DFT results

r2SCAN-D4//rev-vdW-DF2 predicts that solid Zr(C13H19)(C7H7) (C13H19 has SMILES C=C(C)[CH-]C1=CCC2CC1C2(C)C, C7H7 has SMILES C1=CC=C[CH-]C=C1) (molecular solid, SG P212121, 4 f.u./primitive cell) (remark: the same calculation in rev-vdW-DF2 missed its lab check on differences between like compounds) has an electronic energy change on sublimation (no vibrational terms) of 111.3 kJ/mol, a sublimation enthalpy at 298 K, estimated as the static lattice energy magnitude minus 2RT of 106.4 kJ/mol and a van der Waals (D4) contribution to the static-lattice sublimation energy of 74.2 kJ/mol.

rev-vdW-DF2 gives solid Fe(C8H14NO)2 (C8H14NO has SMILES CC([O-])=CC(C)=NC(C)C) (molecular crystal, space group Iba2, 4 formula units per primitive cell) (remark: this method missed its lab check on differences between like compounds; this functional's sublimation energies depend on the pseudopotentials) an electronic energy change on sublimation (no vibrational terms) of 138.5 kJ/mol, a sublimation enthalpy at 298 K, estimated as the static lattice energy magnitude minus 2RT of 133.5 kJ/mol, a ΔE (crystal → unrelaxed gas-phase molecules) of 141.8 kJ/mol and a ΔE$_{relax}$ (isolated molecule, crystal geometry → optimized geometry) of -3.3 kJ/mol.

rev-vdW-DF2 gives the sublimation 1/2 Cu2(iPr-guan)2(s) → CuC9H20N3(g) (molecular solid, SG C2221, 2 f.u./primitive cell) (remark: this method missed its lab check on differences between like compounds; this functional's sublimation energies depend on the pseudopotentials) an electronic energy change on sublimation (no vibrational terms) of 287.9 kJ/mol and a ΔH$_{sub}$(298 K) of 281.2 kJ/mol.

PBE0-D4//rev-vdW-DF2 predicts that the sublimation 1/4 W4Cl16S4(s) → WCl4S(g) (molecular crystal, space group P21/c, 2 formula units per primitive cell) (remark: the same calculation in rev-vdW-DF2 missed its lab check on differences between like compounds) has an electronic energy change on sublimation (no vibrational terms) of 90.1 kJ/mol and a ΔH$_{sub}$(298 K) of 85.2 kJ/mol.

rev-vdW-DF2 gives solid Cu(C7H11N2)(C5H12Si) (C7H11N2 has SMILES CC([NH-])=CC1=NCCC1, C5H12Si has SMILES C=C[Si](C)(C)C) (4 formula units per primitive cell of the P21/c molecular crystal) (remark: this method missed its lab check on differences between like compounds; this functional's sublimation energies depend on the pseudopotentials) an electronic energy change on sublimation (no vibrational terms) of 114.5 kJ/mol, a ΔH$_{sub}$(298 K) of 109.7 kJ/mol, a ΔE (crystal → unrelaxed gas-phase molecules) of 119.8 kJ/mol and a ΔE$_{relax}$ (isolated molecule, crystal geometry → optimized geometry) of -5.3 kJ/mol.

rev-vdW-DF2 predicts that solid C4H11ClSi (SMILES C[Si](C)(C)CCl) (molecular crystal, space group Pna21, 4 formula units per primitive cell) (remark: this method missed its lab check on differences between like compounds; this functional's sublimation energies depend on the pseudopotentials) has an electronic energy change on sublimation (no vibrational terms) of 60.9 kJ/mol, a ΔH$_{sub}$(298 K) of 56.1 kJ/mol, a ΔE (crystal → unrelaxed gas-phase molecules) of 62.0 kJ/mol and a ΔE$_{relax}$ (isolated molecule, crystal geometry → optimized geometry) of -1.1 kJ/mol.

PBE0-D4//rev-vdW-DF2 gives solid Zn(phen)(acac)2 (molecular crystal, space group Pbcn, 4 formula units per primitive cell) (remark: the same calculation in rev-vdW-DF2 missed its lab check on differences between like compounds) an electronic energy change on sublimation (no vibrational terms) of 182.7 kJ/mol, a sublimation enthalpy at 298 K, estimated as the static lattice energy magnitude minus 2RT of 177.8 kJ/mol and a van der Waals (D4) contribution to the static-lattice sublimation energy of 169.6 kJ/mol.

r2SCAN-D4//rev-vdW-DF2 gives solid Au(C11H20N2)(Me) (C11H20N2 has SMILES CC(C)(C)n1[c-][n+](C(C)(C)C)cc1) (8 formula units per primitive cell of the P21/c molecular crystal) (remark: the same calculation in rev-vdW-DF2 missed its lab check on differences between like compounds) an electronic energy change on sublimation (no vibrational terms) of 110.4 kJ/mol, a sublimation enthalpy at 298 K, estimated as the static lattice energy magnitude minus 2RT of 105.4 kJ/mol and a van der Waals (D4) contribution to the static-lattice sublimation energy of 64.8 kJ/mol.

PBE0-D4//rev-vdW-DF2 gives solid Zr(C4H14NSi2)(OiPr)(C5H5)2 (C4H14NSi2 has SMILES C[SiH](C)[N-][SiH](C)C) (molecular crystal, space group P21/c, 4 formula units per primitive cell, an ordered model of a disordered crystal) (remark: the same calculation in rev-vdW-DF2 missed its lab check on differences between like compounds) an electronic energy change on sublimation (no vibrational terms) of 103.8 kJ/mol, a sublimation enthalpy at 298 K, estimated as the static lattice energy magnitude minus 2RT of 98.8 kJ/mol and a van der Waals (D4) contribution to the static-lattice sublimation energy of 118.1 kJ/mol.

PBE0-D4//rev-vdW-DF2 gives the sublimation Y2(C2H12B2N)6(s) → Y2(C2H12B2N)6(g) (C2H12B2N has SMILES [BH3-][N+]([BH3-])(C)C) (molecular crystal, space group Pna21, 4 formula units per primitive cell) (remark: the same calculation in rev-vdW-DF2 missed its lab check on differences between like compounds) an electronic energy change on sublimation (no vibrational terms) of 169.2 kJ/mol, a sublimation enthalpy at 298 K, estimated as the static lattice energy magnitude minus 2RT of 164.2 kJ/mol and a van der Waals (D4) contribution to the static-lattice sublimation energy of 174.0 kJ/mol.

r2SCAN-D4//rev-vdW-DF2 gives Nb$_4$F$_{20}$ sublimation (molecular crystal, space group C2/m, Z = 1 in the primitive cell) (remark: the same calculation in rev-vdW-DF2 missed its lab check on differences between like compounds) an electronic energy change on sublimation (no vibrational terms) of 125.9 kJ/mol, a ΔH$_{sub}$(298 K) of 121.3 kJ/mol and a van der Waals (D4) contribution to the static-lattice sublimation energy of 55.6 kJ/mol.

r2SCAN-D4//rev-vdW-DF2 gives the sublimation Al2(C5H9O2)2(Et)4(s) → Al2(C5H9O2)2(Et)4(g) (C5H9O2 has SMILES [O-]CC1CCCO1) (4 formula units per primitive cell of the P21/c molecular crystal) (remark: the same calculation in rev-vdW-DF2 missed its lab check on differences between like compounds) an electronic energy change on sublimation (no vibrational terms) of 138.3 kJ/mol, a sublimation enthalpy at 298 K, estimated as the static lattice energy magnitude minus 2RT of 133.3 kJ/mol and a van der Waals (D4) contribution to the static-lattice sublimation energy of 83.0 kJ/mol.

PBE0-D4//rev-vdW-DF2 predicts that the sublimation 1/2 Ga2(C6H9F3NO)2(Me)4(s) → GaC8F3H15NO(g) (C6H9F3NO has SMILES CC(C)(C)N=C([O-])C(F)(F)F) (P21/c molecular crystal, 2 f.u. per primitive unit cell, hypothetical packing using the Al analogue as template, disorder reduced to one ordered configuration) (remark: the same calculation in rev-vdW-DF2 missed its lab check on differences between like compounds) has an electronic energy change on sublimation (no vibrational terms) of 79.2 kJ/mol and a sublimation enthalpy at 298 K, estimated as the static lattice energy magnitude minus 2RT of 74.2 kJ/mol.

rev-vdW-DF2 gives solid Ti(C12H24N3)2Cl2 (C12H24N3 has SMILES CC(C)N=C([N-]C(C)C)N1CCCCC1) (2 formula units per primitive cell of the P-1 molecular crystal) (remark: this method missed its lab check on differences between like compounds; this functional's sublimation energies depend on the pseudopotentials) an electronic energy change on sublimation (no vibrational terms) of 178.7 kJ/mol, a sublimation enthalpy at 298 K, estimated as the static lattice energy magnitude minus 2RT of 173.8 kJ/mol, a ΔE (crystal → unrelaxed gas-phase molecules) of 193.6 kJ/mol and a ΔE$_{relax}$ (isolated molecule, crystal geometry → optimized geometry) of -14.9 kJ/mol.

rev-vdW-DF2 gives Nb$_2$I$_{10}$ sublimation (molecular crystal, space group P-1, Z = 1 in the primitive cell) (remark: this method missed its lab check on differences between like compounds; this functional's sublimation energies depend on the pseudopotentials) an electronic energy change on sublimation (no vibrational terms) of 224.0 kJ/mol, a ΔH$_{sub}$(298 K) of 219.1 kJ/mol, a ΔE (crystal → unrelaxed gas-phase molecules) of 226.4 kJ/mol and a ΔE$_{relax}$ (isolated molecule, crystal geometry → optimized geometry) of -2.4 kJ/mol.

r2SCAN+rVV10//rev-vdW-DF2 gives the sublimation 1/2 Ga2(NEt2)2(tBu)2Cl2(s) → GaC8ClH19N(g) (molecular crystal, space group P-1, 1 formula unit per primitive cell) (remark: the same calculation in rev-vdW-DF2 missed its lab check on differences between like compounds) an electronic energy change on sublimation (no vibrational terms) of 183.0 kJ/mol and a ΔH$_{sub}$(298 K) of 177.2 kJ/mol.